{"formula": "Ni/Si-terminated NiSi(111) with one Ni atom 0.5 Å below the surface replaced by Pt", "case": "cell edges b₀ < a₀ < c₀", "xc": "BEEF-vdW on rescaled rev-vdW-DF2 geometries", "remark": "the same calculation in rev-vdW-DF2 missed its lab check on pure metals", "substitution energy (Pt taken from solid Pt, Ni returned to ferromagnetic solid Ni) [eV]": -0.48, "segregation energy (from the like site 4.0 Å deep, negative if this site is favored) [eV]": -0.35}
{"formula": "Cl in place of one Si atom 5.1 Å below the Si-terminated C49-TiSi2(021) surface", "case": "axes a < c < b", "xc": "BEEF-vdW on rescaled rev-vdW-DF2 geometries", "remark": "the same calculation in rev-vdW-DF2 missed its lab check on pure metals; the real surface would probably be partly covered by its own adatoms", "substitution energy (Cl taken from gaseous HCl minus ½ H2, Si returned to solid Si) [eV]": 2.93}
{"formula": "substitutional Zn impurity at a lattice site 5.2 Å beneath the (111) surface of Mo", "xc": "rev-vdW-DF2", "remark": "this method missed its lab check on pure metals", "substitution energy (Zn taken from solid Zn, Mo returned to solid Mo) [eV]": 0.93}
{"formula": "one Sb atom replacing one Si atom 4.6 Å under the Si-terminated (111) face of NiSi2", "xc": "RPBE on rescaled rev-vdW-DF2 geometries", "remark": "the same calculation in rev-vdW-DF2 missed its lab check on pure metals", "substitution energy (Sb taken from gaseous SbH3 minus 3/2 H2, Si returned to solid Si) [eV]": 0.73}
{"formula": "substitutional W impurity at a lattice site 4.0 Å beneath the (110) surface of Rh", "xc": "RPBE on rescaled rev-vdW-DF2 geometries", "remark": "the same calculation in rev-vdW-DF2 missed its lab check on pure metals", "substitution energy (W taken from solid W, Rh returned to solid Rh) [eV]": -1.17, "segregation energy (from the like site 5.2 Å deep, negative if this site is favored) [eV]": -0.10}
{"formula": "Cu_Ta defect 1.2 Å beneath the Si-terminated (10-12) surface of TaSi2", "xc": "RPBE on rescaled rev-vdW-DF2 geometries", "remark": "the same calculation in rev-vdW-DF2 missed its lab check on pure metals", "substitution energy (Cu taken from solid Cu, Ta returned to solid Ta) [eV]": 1.67, "segregation energy (from the like site 4.2 Å deep, negative if this site is favored) [eV]": -1.58}
{"formula": "one As atom replacing one Si atom 1.9 Å under the Si-terminated (10-12) face of NbSi2", "xc": "BEEF-vdW on rescaled rev-vdW-DF2 geometries", "remark": "the same calculation in rev-vdW-DF2 missed its lab check on pure metals", "substitution energy (As taken from gaseous AsH3 minus 3/2 H2, Si returned to solid Si) [eV]": -0.43, "segregation energy (from the like site 4.1 Å deep, negative if this site is favored) [eV]": -0.09}
{"formula": "Br in place of one Si atom 2.1 Å below the Ru/Si-terminated CsCl-type RuSi(110) surface", "xc": "BEEF-vdW on rescaled rev-vdW-DF2 geometries", "remark": "the same calculation in rev-vdW-DF2 missed its lab check on pure metals", "substitution energy (Br taken from gaseous HBr minus ½ H2, Si returned to solid Si) [eV]": 5.02, "segregation energy (from the like site 4.2 Å deep, negative if this site is favored) [eV]": -0.17}
{"formula": "substitutional F at the Co site 4.1 Å below the Al/Co-terminated CoAl(110) surface", "case": "F shifts off the site during geometry optimization", "xc": "RPBE on rescaled rev-vdW-DF2 geometries", "remark": "the same calculation in rev-vdW-DF2 missed its lab check on pure metals", "substitution energy (F taken from gaseous HF minus ½ H2, Co returned to ferromagnetic solid Co) [eV]": 2.78}
{"formula": "substitutional Cu at a lattice site 2.2 Å below the stepped Ir(211) surface", "xc": "rev-vdW-DF2", "remark": "this method missed its lab check on pure metals", "substitution energy (Cu taken from solid Cu, Ir returned to solid Ir) [eV]": 0.12, "segregation energy (from the like site 4.6 Å deep, negative if this site is favored) [eV]": -0.47}
{"formula": "substitutional Al impurity at a lattice site 1.2 Å beneath the (110) surface of Cu", "xc": "BEEF-vdW on rescaled rev-vdW-DF2 geometries", "remark": "the same calculation in rev-vdW-DF2 missed its lab check on pure metals", "substitution energy (Al taken from solid Al, Cu returned to solid Cu) [eV]": -0.64, "segregation energy (from the like site 3.7 Å deep, negative if this site is favored) [eV]": 0.00}
{"formula": "substitutional Cl at the Ru site 4.2 Å below the Al/Ru-terminated RuAl(110) surface", "xc": "rev-vdW-DF2", "remark": "this method missed its lab check on pure metals", "substitution energy (Cl taken from gaseous HCl minus ½ H2, Ru returned to solid Ru) [eV]": 3.17}
{"formula": "C in place of one Co atom 0.9 Å below the Co/Si-terminated CoSi(100) surface", "case": "C relaxes off the site", "xc": "r2SCAN+rVV10 on rescaled rev-vdW-DF2 geometries", "remark": "the same calculation in rev-vdW-DF2 missed its lab check on pure metals; the slab may have a lower magnetic state; the clean slab may be magnetic", "substitution energy (C taken from gaseous CH4 minus 2 H2, Co returned to ferromagnetic solid Co) [eV]": 4.09}
{"formula": "substitutional Mo at the Ni site 0.2 Å below the Al/Ni-terminated NiAl(110) surface", "xc": "r2SCAN+rVV10 on rescaled rev-vdW-DF2 geometries", "remark": "the same calculation in rev-vdW-DF2 missed its lab check on pure metals", "substitution energy (Mo taken from solid Mo, Ni returned to ferromagnetic solid Ni) [eV]": 1.87, "segregation energy (from the like site 4.2 Å deep, negative if this site is favored) [eV]": 0.03}
{"formula": "Cl-substituted tetragonal MoSi2(110) (one Mo site, 4.6 Å below the Mo/Si-terminated surface)", "case": "Cl shifts off the site during geometry optimization", "xc": "RPBE on rescaled rev-vdW-DF2 geometries", "remark": "the same calculation in rev-vdW-DF2 missed its lab check on pure metals", "substitution energy (Cl taken from gaseous HCl minus ½ H2, Mo returned to solid Mo) [eV]": 7.39}
{"formula": "I in place of one Sc atom 0.2 Å below the Al/Sc-terminated Al3Sc(111) surface", "case": "I relaxes off the site", "xc": "RPBE on rescaled rev-vdW-DF2 geometries", "remark": "the same calculation in rev-vdW-DF2 missed its lab check on pure metals", "substitution energy (I taken from gaseous HI minus ½ H2, Sc returned to solid Sc) [eV]": 0.95, "segregation energy (from the like site 4.9 Å deep, negative if this site is favored) [eV]": -4.59}
{"formula": "Al in place of one Ti atom 0.2 Å below the TiN(100) surface", "xc": "RPBE on rescaled rev-vdW-DF2 geometries", "remark": "the same calculation in rev-vdW-DF2 missed its lab check on pure metals", "substitution energy (Al taken from solid Al, Ti returned to solid Ti) [eV]": 1.67, "segregation energy (from the like site 4.2 Å deep, negative if this site is favored) [eV]": 0.09}
{"formula": "one Zr atom filling a single Cu vacancy 1.0 Å beneath the Al-terminated (001) facet of CuAl2 (θ)", "case": "Zr shifts off the site during geometry optimization", "xc": "RPBE on rescaled rev-vdW-DF2 geometries", "remark": "the same calculation in rev-vdW-DF2 missed its lab check on pure metals; a whole plane shifted sideways, so it may depend on the slab's size", "substitution energy (Zr taken from solid Zr, Cu returned to solid Cu) [eV]": 0.41}
{"formula": "Hf in place of one Co atom in the top plane of the ferromagnetic Co(0001) surface", "xc": "r2SCAN+rVV10 on rescaled rev-vdW-DF2 geometries", "remark": "the same calculation in rev-vdW-DF2 missed its lab check on pure metals", "substitution energy (Hf taken from solid Hf, Co returned to ferromagnetic solid Co) [eV]": -0.26, "segregation energy (from the like site 4.0 Å deep, negative if this site is favored) [eV]": -0.66}
{"formula": "one Rh atom replacing one Si atom 6.1 Å under the Si-terminated (111) face of CoSi2", "xc": "RPBE on rescaled rev-vdW-DF2 geometries", "remark": "the same calculation in rev-vdW-DF2 missed its lab check on pure metals; the thin clean slab is slightly more stable with its upper planes slid", "substitution energy (Rh taken from solid Rh, Si returned to solid Si) [eV]": 0.22}
{"formula": "amorphous Zr61Ni39 with one Zr atom replaced by Cu", "case": "average over sites", "xc": "RPBE on r2SCAN geometries", "remark": "not checked against measurements; a learned potential made the glass; only 2 sites gave a value", "substitution energy (against bulk Cu and bulk Zr) [eV]": 0.65}
{"formula": "one Mg atom replacing one Si atom 1.5 Å under the Si-terminated (011) face of IrSi", "case": "cell edges b₀ < a₀ < c₀", "xc": "RPBE on rescaled rev-vdW-DF2 geometries", "remark": "the same calculation in rev-vdW-DF2 missed its lab check on pure metals", "substitution energy (Mg taken from solid Mg, Si returned to solid Si) [eV]": 1.69}
{"formula": "substitutional Ge impurity at a lattice site 2.3 Å beneath the (111) surface of Pd", "xc": "r2SCAN+rVV10 on rescaled rev-vdW-DF2 geometries", "remark": "the same calculation in rev-vdW-DF2 missed its lab check on pure metals", "substitution energy (Ge taken from solid Ge, Pd returned to solid Pd) [eV]": -1.82, "segregation energy (from the like site 4.5 Å deep, negative if this site is favored) [eV]": -0.06}
{"formula": "amorphous Ta50Si20N30 with one Ta atom replaced by Pt", "case": "average over sites", "xc": "DFT-r2SCAN", "remark": "not checked against measurements; a learned potential made the glass", "substitution energy (against bulk Pt and bulk Ta) [eV]": 1.01}